Computed values

indium gallium zinc oxide in R3m, Co-for-Ga substitution (Co_Ga); r²SCAN (remark: this charge state isn't settled); nearest-neighbour distance d_NN of Co (neighbour: O), charge 0 1.87 angstrom; Δr(Co) from the lattice site, q = 0 0.06 angstrom